{"compound": "Pd3Pt2Ga2", "space_group": "C2/m", "method": "r2SCAN", "V/N [Å³ per atom]": 14.9}
{"compound": "KCo2F6", "space_group": "C2/m, no. 12", "method": "r²SCAN+U", "V/N [Å³ per atom]": 15.2}